First-principles data

When a Si dangling bond (backed by two Si and one O) with added S near the interface of SiO2 on Si0.75Ge0.25(001) strained to Si (0.8 Å into the Si0.75Ge0.25 from interface 2) is calculated with TASK (remark: one site in one model; a metastable level in HSE06; a lower structure may be missing; the passivant also bonds to other atoms; the same calculation in HSE06 missed its lab check), the E_t − E_v (+1/0), Si₀.₇₅Ge₀.₂₅ is 0.31 eV and the E_t − E_v (0/-1), Si₀.₇₅Ge₀.₂₅ is 0.18 eV. When a Si vacancy with added 3 H near the interface of pseudomorphic Si0.75Ge0.25 on Si(001) (located in Si₀.₇₅Ge₀.₂₅, interface 1 at a distance of 3.4 Å) is calculated with TASK (remark: one site in one model; the same calculation in HSE06 missed its lab check), the E_t − E_v (0/-1), Si₀.₇₅Ge₀.₂₅ is 0.63 eV. When Ge at an interstitial site near the interface between HfO₂/SiO₂ and strained Si₀.₇₅Ge₀.₂₅(001) (in-plane lattice parameter of Si) (0.3 Å into the Si0.75Ge0.25 from interface 4, the lower (001) face of Si0.75Ge0.25 against SiO2, bonded to 3 Ge + 2 Si at charge +2, bonded to 1 Ge + 1 H + 1 Si at charge -1) is calculated with r2SCAN (remark: one site in one model; one charge is only metastable; the defect moves or rebonds away from this site; the same calculation in HSE06 missed its lab check), the E_t − E_v (+2/0), Si₀.₇₅Ge₀.₂₅ is -0.46 eV, the E_t − E_v (+1/0), Si₀.₇₅Ge₀.₂₅ is -0.70 eV and the E_t − E_v (0/-1), Si₀.₇₅Ge₀.₂₅ is 1.11 eV.